First-principles data

| compound | space group | theory | near-Fermi-level density of states (DOS, window half-width ≈ 0.2 eV) [states/eV per atom] |
|---|---|---|---|
| HSbTe3 | R-3 | r²SCAN | 0.454 |
| ZrWTi2Si4 | Pmm2 | PW91 | 0.570 |